Calculated properties

Compound; Space group; System; Theory; Half the trace of the surface stress tensor (tensile positive) [N/m]
ZrCuGeP; No. 129; (112) slab, P-terminated, with Zr2Cu2Ge2 beneath; r2SCAN; 2.2
aluminum iridium oxide (Al2IrO6); No. 136; (110) slab, terminated by O (out of 3 O), with 2 O (out of 3 O) and Al4Ir2O6 beneath; r2SCAN; 1.6
bismuth telluride (Bi3Te4); No. 166; (10-11) slab, Bi-terminated, with Te, Te, Bi and Te beneath; r2SCAN+rVV10; 0.6
ScHf2Zr3N6; C2/m; (131) surface, ending in ScHf2Zr3N6 over ScHf2Zr3N6; r2SCAN; 3.8
BaCuP2O7; No. 2; (010) slab, terminated by 2 O, with Cu beneath; r2SCAN; 0.4
IrAl3 intermetallic; No. 194; (10-11) slab, Al-terminated, with 2 Al beneath; r2SCAN; 1.6
strontium gold germanide (SrAu3Ge); No. 129; (201) slab, Ge-terminated, with Au beneath; r2SCAN; 0.6
SrBiO2Br; No. 63; (010) slab, Br-terminated, with Sr beneath; r2SCAN; -0.2
cobalt boride (CoB); No. 62; (001) slab, CoB-terminated, with CoB beneath; r2SCAN; 2.1
Ni3Al7 intermetallic; No. 229; (111) slab, Al-terminated, with Ni3Al3 beneath; r2SCAN; 0.4
NaSnS2; R-3m; (0001) surface, ending in half a plane of Na over S; r2SCAN; -1.7
chromium niobium selenide (CrNbSe5); No. 11; (001) slab, terminated by half a layer of Se, with NbSe beneath; r2SCAN+rVV10; 0.8
ZrNi4Zn; F-43m; (100) surface, ending in half a plane of Zn over 2 Ni; r2SCAN; 1.8
CoTi2S4; C2/m; (201) surface, ending in S over Ti, S and Co; r2SCAN; 1.1
L21 Au2MnAl; -; (100) slab, terminated by half a layer of MnAl, with 2 Au beneath; r2SCAN; 1.1
Sc2Pt intermetallic; No. 62; (001) slab, Sc-terminated, with Pt beneath; r2SCAN; 0.7
zinc manganese oxide (Zn3Mn3O8); No. 12; (001) slab, terminated by half a layer of Mn, with Zn beneath; r2SCAN; -1.3
SrAuSi3; I4mm; (100) surface, ending in SrAuSi3 over SrAuSi3; r2SCAN; 0.2
BaRh2In5; Immm; (011) surface, ending in half a plane of Ba over In; r2SCAN; 1.0
yttrium zinc germanide (YZnGe); No. 194; (10-10) slab, terminated by 0.5 Y (out of 2 Y), with Zn (out of ZnGe), Ge (out of ZnGe), 1.5 Y (out of 2 Y) and ZnGe beneath; r2SCAN; 1.0
Cu2SiSe2S; No. 36; (100) slab, Se-terminated, with Cu beneath; r2SCAN; 0.2
Pd2Pt2SeS3; No. 115; (114) slab, Pd2Pt2SeS3-terminated, with Pd2Pt2SeS3 beneath; r2SCAN; 0.5
LaNiZn; P-62m; (10-10) surface, ending in La over Ni; r2SCAN; 0.7
SbTeSe3; P21/m; (10-1) surface, ending in 2 Se over Sb; r2SCAN+rVV10; -0.3